Ta$_{2}$MoAu (space group Fm-3m) | DFT (LDA) | mean atomic volume: 17 Å³/atom